DFT results

Crystal	System	Functional	Remark	Result
bilayer of GaSe-type Ga2SSe (Se-Ga-Ga-S from the bottom) on HfS2 with its upper layer shifted 1/6 of the cell's long diagonal from AbC CbbC stacking	sites lettered bottom to top, anions in capitals, strained to a common lattice, AbC AccA at 1/3	r2SCAN+rVV10	not checked against measurements	energy relative to AbC AccA stacking 41.54 meV per unit cell; interlayer spacing between the facing atomic planes 3.494 Å; electrostatic potential step (vacuum above minus below) -129.8 mV
a bilayer of GaSe-type Ga2SeTe (Se-Ga-Ga-Te from the bottom) on ZrSe2 with its upper layer shifted 5/12 of the cell's long diagonal from AbC CbbC stacking	sites lettered from the bottom, anions in capitals, strained to a common lattice, AbC AccA is at 1/3	r2SCAN+rVV10	not checked against measurements	energy relative to AbC AccA stacking 10.18 meV per unit cell; interlayer spacing between the facing atomic planes 3.245 Å; electrostatic potential step (vacuum above minus below) 391.7 mV
bilayer of GaSe-type Ga2SSe (S-Ga-Ga-Se from the bottom) on SnS2 in AbC CbbC stacking	stacking sequence read from the bottom up, capital letters denote anions, lattice-matched by strain	rev-vdW-DF2	not checked against measurements; sensitive to the choice of valence shells	energy relative to AbC AccA stacking 71.34 meV per unit cell; interlayer spacing between the facing atomic planes 3.705 Å
bilayer of GaSe-type GaInS2 (S-In-Ga-S from the bottom) on PtSe2 in AbC BaaB stacking	stacking sequence read from the bottom up, capital letters denote anions, lattice-matched by strain	r2SCAN+rVV10	not checked against measurements	energy relative to AbC AccA stacking -0.32 meV per unit cell; interlayer spacing between the facing atomic planes 3.088 Å; electrostatic potential step (vacuum above minus below) 433.1 mV; interlayer shear mode of rigid layers 14.6 cm-1; interlayer breathing mode of rigid layers 26.0 cm-1; electron transfer from the lower layer to the upper -0.15 ×10¹² cm⁻²